free-standing brookite TiO2 nanosheet with (001) faces and 6 cation layers, indices referred to a 9.2 × 5.4 × 5.1 Å cell, 1 × (2 N substituting for 3 O) per 50 Å² surface cell on each side
functional: r2SCAN+rVV10
remark: the same calculation in HSE06 missed its lab check; the k-mesh can miss a band edge
mean bulk-based ionization potential (IP) of the top and bottom surfaces: 7.40 eV

vacuum-separated HfO2 (011) slab containing 8 cation layers and constructed from the monoclinic structure (space group P21/c), adsorbate: O as peroxide, atoms added per face per cell: 3, cell area: 37 Å²
functional: r2SCAN+rVV10
remark: not checked against measurements; the k-mesh can miss a band edge
ionisation energy (mean of both faces): 7.59 eV
average electron affinity (EA) of the top and bottom surfaces: 4.00 eV
calculated Eg (counting any surface states): 3.6 eV

a free-standing (100) film of 6 cation layers cut from non-polar orthorhombic (Pbcn) ZrO2, indexed on a 5.0 × 5.6 × 5.2 Å cell, with 1 HF taken up on each face per 29 Å² cell
functional: HSE06 on r2SCAN+rVV10 geometries
remark: this method missed its lab check; the Pbcn crystal isn't quite a minimum; sensitive to the arrangement of H; the k-mesh can miss a band edge
mean bulk-based ionization potential (IP) of the top and bottom surfaces: 9.29 eV

isolated slab with 8 metal-atom layers built from bulk antipolar Pbca Hf0.5Zr0.5O2 in the (201) orientation, indices based on a 10.0 × 5.2 × 5.1 Å unit cell, layered Hf/Zr ordering, 3 adsorbed H2O per face, 75 Å² surface cell
functional: r2SCAN+rVV10
remark: not checked against measurements; sensitive to the arrangement of H; the k-mesh can miss a band edge
ionisation potential referenced to the higher of the two faces' vacuum levels: 7.11 eV
ionisation energy on the lower-vacuum-level side: 6.76 eV
electron affinity (EA) at the higher-vacuum-level face: 2.67 eV
χ (surface with lower E_vac): 2.32 eV
calculated Eg (counting any surface states): 4.4 eV

free-standing (01-11) La2O3 slab (hexagonal, P-3m1) comprising 6 cation layers, 3.9 × 3.9 × 6.1 Å cell setting, +2% equibiaxial strain, adsorbate-free
functional: HSE06 on r2SCAN+rVV10 geometries
remark: not checked against measurements; the k-mesh can miss a band edge
ionisation energy (mean of both faces): 5.54 eV
average electron affinity (EA) of the top and bottom surfaces: 0.95 eV
calculated Eg (counting any surface states): 4.6 eV